DFT results

r2SCAN+rVV10 gives KAgPS3 (C2/m) a calculated direct gap E$_g$^dir of 1.89 eV.
HSE06 hybrid DFT gives Cs2BiCuBr6 (Fm-3m) a calculated direct gap E$_g$^dir of 2.83 eV, a calculated E$_g$^SOC of 1.34 eV and a calculated lowest direct energy gap with spin–orbit effects of 1.92 eV.